According to PBEsol, a (10-10) thin film of ruthenium (thickness of about 7 Å, with substitution of the outermost Ru by Pt) (remark: doubtful) has a N(E) within ~0.2 eV of EF of 1.162 states/eV per atom.